Computed values

G0W0@ωB97X-D3(BJ)//ωB97X-D3(BJ) predicts that gaseous SiF3(OSiH3) (name: trifluoro(siloxy)silane) (remark: not checked against measurements) has a negative of the energy of occupied level 10 relative to vacuum, counted from the highest, degenerate levels grouped of 21.1 eV, a negative of the energy of occupied level 11 relative to vacuum, counted from the highest, degenerate levels grouped of 32.2 eV, a negative of the energy of occupied level 12 relative to vacuum, counted from the highest, degenerate levels grouped of 38.0 eV and a negative of the energy of occupied level 13 relative to vacuum, counted from the highest, degenerate levels grouped of 38.8 eV.
harmonic transition-state theory on rev-vdW-DF2 predicts that the reaction MoO2Cl2* → MoOCl2* + O* on Mo(321) precovered with 5.4 Al per nm² (1.11 nm² cell) (remark: this method missed its lab check on clean surfaces' barriers; may be too fast, as any rise to the separated fragments isn't counted) has a log10 of the reactive sticking coefficient at 300 °C of 0.0.
r2SCAN on HSE06 geometries predicts that a substitutional Mg impurity at the Si site adjacent to a substitutional P impurity at the C site (Mg_Si–P_C) in 4H-SiC (4H polytype, charge 0, spin 1/2, on the quasi-cubic site of C and the quasi-cubic site of Si, about Cs symmetry, nucleus: C with 3 Si at 1.85 to 1.88 Å and 1 Mg at 2.13 Å, with the most spin) (remark: in a test radical the isotropic part was over 25% off the all-electron value) has an A_iso(¹³C) of 81.6 MHz and a ¹³C anisotropic hyperfine parameter b (A∥ = a + 2b) of 49.6 MHz.
BEEF-vdW on rev-vdW-DF2 geometries gives an ordered monolayer of the phosphonic acid C4H11O3P (R-PO(OH)2 → RPO3H* + ½ H2, R = butyl) on clean RuAl(110) (3.99 molecules/nm², 1 per cell) (remark: this kind of calculation missed its lab check; r2SCAN+rVV10's magnetism here may be an artefact; such changes were mostly too negative) a ΔWF upon coating of -0.95 eV.
ωB97M-V/C-PCM//B3LYP-D4 gives aqueous acid attack by H3O⁺ on cluster-modeled ZrO2 (Zr(OH)3-OZr(OH)3) with hydrolytic Zr-O bond rupture (1 M etchant, +4 explicit H2O, hydrolytic cleavage) (remark: this method missed its lab check; the change with temperature is unreliable; the metal has fewer neighbors than in many solids, so may react far more easily than its film; the metal may hold too few waters; ωB97M-V's barriers on metals are below measured ones; forms with a further bridge, which can be much lower, were left out) a base-10 logarithm of the per-bond Eyring rate in s⁻¹ at 80 °C and an etchant concentration of 1 mol L⁻¹ of 3.2 and a base-10 logarithm of the per-bond Eyring rate in s⁻¹ at 160 °C and an etchant concentration of 1 mol L⁻¹ of 4.9.
r2SCAN molecular dynamics gives one impact of a neutral 25 eV Ar atom on hydroxylated monoclinic HfO2(001), with 7.6 bridging OH per nm², after adding 7.6 HF per nm² (incident along the normal, on a line that passes 1.80 Å from H 0.1 Å above the top and 0.96 Å from F 0.9 Å below the top, slab at 0 K, depths below the host's highest atom, negative above it) (remark: the total energy wasn't well conserved; one trajectory, not a mean) a change in potential energy ΔU at t = 303.8 fs of 10.61 eV.
PBE0-D3(BJ)//ωB97X-D3(BJ) gives the Mo(CH2CHCH2)4 + SiH3N(CH3)2 → Mo(CH2CHCH2)3(N(CH3)2) + SiH3CH2CHCH2 ligand-transfer reaction in the gas phase (remark: not checked against measurements) a 298 K reaction enthalpy of 76.9 kJ/mol.
r2SCAN gives an O atom (bonded to 3 Ga; 3.17 Å from the defect) at interstitial H (charge -1; as H on metal; nearest metals Ga at 1.7 Å, Zn at 1.7 Å, Ga at 3.0 Å, Ga at 3.1 Å and Ga at 3.2 Å) in amorphous ternary oxide containing gallium and zinc in a mole ratio of 5 to 1 (remark: such values missed their lab check; a learned potential made the glass; usually not the lowest form at this charge; includes a lasting rearrangement of the glass) an oxygen-17 quadrupolar coupling C_Q of 4.93 MHz and an EFG tensor asymmetry of 0.44.
r2SCAN predicts that Ta at the coincidence-site interface formed by Rh(111) and wurtzite-type AlN(000-1) with N termination (interfacial solute density of one atom per 0.75 nm², 4:3 surface cells in coincidence at 30°, AlN side strained by -0.1% and -0.1%) (remark: not checked against measurements; an idealized interface, with no sites tried inside the AlN) has an E_seg at the most favorable segregation site, relative to a substitutional site in bulk Rh (negative if bound) of -0.69 eV.
HSE06//r2SCAN+rVV10 predicts that the removal of one surface atom as InCl2(g) on Cl/In0.5Ga0.5As(110) with 11.0 Cl atoms nm⁻² adsorbed on the originally clean surface (1.46 nm^2 surface supercell) (remark: not checked against measurements; a rebuilt layer, which a real surface needn't reach; an upper bound; the alloy is an ordered stand-in) has a removal energy at the easiest site found, with any ligands taken from the surface of 3.06 eV.
r2SCAN molecular dynamics predicts that one impact of a neutral 25 eV Ar atom on Si(111), with one H on each top Si atom, after 7.8 exchanges per nm² of H for Br (incident along the normal, aimed at a point 0.1 Å from the highest Si atom, on a line that passes 0.10 Å from Br 2.2 Å above the top and 0.10 Å from Si at the top, slab at 0 K, depths below the host's highest atom, negative above it) (remark: one trajectory, not a mean) has a projectile's kinetic energy 1.2 fs into the simulation of 25.02 eV, a projectile's kinetic energy 7.1 fs into the simulation of 24.98 eV, a projectile's kinetic energy 13 fs into the simulation of 24.34 eV, a projectile's kinetic energy 19.2 fs into the simulation of 19.48 eV, a projectile's kinetic energy 26.8 fs into the simulation of 1.65 eV and a projectile's kinetic energy 33.9 fs into the simulation of 2.46 eV.
PBEsol ΔSCF on r2SCAN geometries predicts that Ag at an interstitial site (Ag_i) in α-Al2O3 (charge +1, atom: Al with 6 O at 1.82 to 2.08 Å and 1 Ag at 2.25 Å, 2.3 Å from the defect) (remark: such values missed their lab check, which had only other elements; metastable, as the same atoms form a lower defect) has an Al 2p XPS chemical shift relative to the defect-free host of 0.59 eV.
r2SCAN predicts that (Zn, Hf) co-doped layered hexagonal Al0.75Sc0.25N with 2.08% Zn and 2.08% Hf on the cation sites, layers held flat (fully relaxed, single Al34Sc12HfZnN48 SQS) (remark: not checked against measurements) has an energy relative to the wurtzite phase of 120.9 meV per formula unit.
r2SCAN gives a Zn atom (bonded to 4 O; to 5 O without the defect; 3.73 Å from the defect) at an O vacancy with one H 2.5 Å away (charge -1; as H on metal; the missing O was bonded to 4 In; the metals nearest to the vacant site are In at 1.9 Å, In at 2.0 Å, In at 2.5 Å, In at 2.7 Å and Ga at 3.6 Å) in amorphous InGaZnO4 of low density (5.53 g/cm³) (remark: such values missed their lab check; a learned potential made the glass; metals trap two of the electrons, and in HSE06 such forms are almost never as stable as charge +1; includes a lasting rearrangement of the glass) a ⁶⁷Zn quadrupole coupling constant (C_Q) of 12.8 MHz and an EFG tensor asymmetry of 0.71.
RPBE//rev-vdW-DF2 gives the elementary step N2O* → NO* + N* on Cl-covered Ir(111) with 7.8 preadsorbed Cl atoms per nm² (cell cross-section 1.03 nm^2) (remark: the search may have missed a lower arrangement of the layer; an earlier saddle may be higher) an energy barrier for the surface reaction from the adsorbed initial state of 1.70 eV and a transition-state energy referenced to the vapor-phase reactant of 1.76 eV.
rev-vdW-DF2 gives the band of the torsion of OH bonded to Si (mixed with the motion of the slab's own bonds; skeletal bend at Si bonded to four O; one mode per cell) at the reacting site before the step O-H* + (O)2Hf(NEtMe)2* → (O)3Hf(NEtMe)* + HNEtMe (earlier: Hf(NEtMe)4 binds at O-H and loses NEtMe as HNEtMe, then the grafted group loses NEtMe as HNEtMe to another O-H) on amorphous SiO2 surface with 4.1 OH groups per nm² (supercell cross-section 1.5 nm²) (remark: such values missed their lab check in r2SCAN+rVV10; one small patch, and a learned potential made the glass; less sure, as it couples to atoms that were held) a band position (harmonic approximation) of 760 1/cm.